compound, symmetry, system, theory, remark, result
Cd₄SeSTe₂, I-4, -, Stillinger-Weber (force field), -, transverse wave speed c_T in a polycrystalline solid 2.136 km/s; Θ_D (elastic) 228.2 K
Cu₂Pt₇, P-31m, -, PET-OMAD-S (machine-learned potential), -, elastic stiffness coefficient c44 50.86 GPa; Hill-averaged Poisson ratio 0.364; polycrystalline longitudinal elastic wave velocity v_l 4.191 km/s; transverse wave speed c_T in a polycrystalline solid 1.936 km/s; Θ_D (elastic) 267.4 K
InIrY₂, P4/mmm, "(110) surface, 12.1 Å thick layer", r2SCAN, -, surface energy per unit area 1.08 J/m2
ZnCdS₂, Cm, "Bi_Cd defect (site 1 of 2), 1 in every 8 substituted", r2SCAN, -, ΔE_sub 2.60 eV
RuIr4Co3, P4/mmm, "(110) surface, 3.7 Å film", vdW-DF-cx, doubtful: it includes the strain energy of another functional's geometry, surface energy per unit area 3.75 J/m2
Ni₂GeO₄, Fd-3m, "Bi_Ni defect, 1 in every 8 substituted", r2SCAN, -, ΔE_sub 3.64 eV
SnGeS₂Se₂, Cm, -, PBEsol+D3(BJ), "doubtful: differences from other cells or methods may come from unequal k-meshes, smearings or other settings", harmonic mean of the directional hole effective masses 0.556 m₀
AlAg₂PtMo₁₂, P2/m, "neutral Mo_Ag defect (site 2 of 2), simulation box of 32 atoms", PBEsol, -, electronic DOS in a window of about ±0.4 eV centered on the Fermi energy 0.774 states/eV per atom
Sr2MgPt2Sn3, Cm, "(010) surface, 6.6 Å film", HSE06, -, theoretical band gap E_g 0.00 eV
Ga₂Y₂ICl₇, P1, -, rVV10, -, volume 31.2 Å3/atom
YHfP2, R-3m, -, PBEsol, -, Θ_D (elastic) 404.4 K
SrMo2S6, C2/m, -, r2SCAN, -, a-axis lattice constant 5.910 angstrom; b 10.80 angstrom; c lattice constant 6.748 angstrom; density 3.676 g/cc; avg. NN distance r_NN 2.394 angstrom; average distance from Mo to its 7 nearest neighbors 2.467 angstrom